{"compound": "V2C", "space_group": "P-3m1, No. 164", "method": "r2SCAN", "formation energy [eV per atom]": -0.56, "lab value": "V2C (phase not stated): formation enthalpy = -35.4 kcal/mol (298 K)"}
{"compound": "VOF", "space_group": "Pna2_1, No. 33", "method": "r2SCANh", "formation energy [eV per atom]": -3.09}
{"compound": "KPbNbTcO6", "space_group": "F-43m", "method": "r2SCAN+rVV10", "formation energy [eV per atom]": -2.19}
{"compound": "AgMnTiI6", "space_group": "P312, No. 149", "method": "r2SCAN+U+rVV10", "formation energy [eV per atom]": -0.75}
{"compound": "CaFeO2Cl", "space_group": "Cmcm, No. 63", "method": "r2SCAN+U", "formation energy [eV per atom]": -2.22}
{"compound": "RbVMoCl6", "space_group": "P-6c2, No. 188", "method": "r2SCAN+U+rVV10", "formation energy [eV per atom]": -1.63}
{"compound": "Ta2CSe2", "space_group": "P3m1, No. 156", "method": "r2SCAN+rVV10", "formation energy [eV per atom]": -0.93}
{"compound": "LiCuSe", "space_group": "I4/mmm", "method": "r2SCANh", "formation energy [eV per atom]": -0.70}
{"compound": "La2CrVO6", "space_group": "P21/c", "method": "r2SCAN", "formation energy [eV per atom]": -3.23}
{"compound": "Ag5AsS4Br2", "space_group": "Amm2, No. 38", "method": "r2SCAN+rVV10", "formation energy [eV per atom]": -0.24}
{"compound": "Ce2C3", "space_group": "I-43d, No. 220", "method": "r2SCAN", "formation energy [eV per atom]": -0.37, "lab value": "formation enthalpy = -42.2 kcal/mol, or -0.366 eV/atom (298 K)"}
{"compound": "SmAgSn", "space_group": "P6_3mc, No. 186", "method": "PBE", "formation energy [eV per atom]": -0.63}
{"compound": "ThMnGe2", "space_group": "Cmcm", "method": "r2SCAN", "formation energy [eV per atom]": -0.56}
{"compound": "NaZnAs", "space_group": "F-43m, No. 216", "method": "r2SCAN+rVV10", "formation energy [eV per atom]": -0.36}
{"compound": "Cs2KOsO6", "space_group": "Cmcm, No. 63", "method": "r2SCAN", "formation energy [eV per atom]": -1.44}
{"compound": "CuFeOF3", "space_group": "C2, No. 5", "method": "r2SCAN+U", "formation energy [eV per atom]": -1.97}
{"compound": "LiAgIn2Te4", "space_group": "P-42c, No. 112", "method": "r2SCAN", "formation energy [eV per atom]": -0.57}
{"compound": "Y5Cd4", "space_group": "I4/mmm, No. 139", "method": "r2SCAN", "formation energy [eV per atom]": -0.35}
{"compound": "Ti5Sn2S12", "space_group": "P2/m, No. 10", "system": "without spin polarization", "method": "r2SCAN+rVV10", "formation energy [eV per atom]": -1.27}
{"compound": "RbAgCuF6", "space_group": "C2/c, No. 15", "method": "r2SCAN+rVV10", "formation energy [eV per atom]": -1.94}
{"compound": "Eu3Ir4Ge4", "space_group": "I-43m, No. 217", "method": "r2SCAN", "formation energy [eV per atom]": -0.76}
{"compound": "Mn2FeBe3", "space_group": "R-3m, No. 166", "method": "r2SCAN", "formation energy [eV per atom]": -0.13}
{"compound": "LiNbO3-type LiUO3", "method": "r2SCAN", "formation energy [eV per atom]": -3.19, "lab value": "formation enthalpy = -1522.3 kJ/mol (298.15 K)"}
{"compound": "CaMnO4", "space_group": "I4_1/amd, No. 141", "method": "r2SCAN", "formation energy [eV per atom]": -2.15}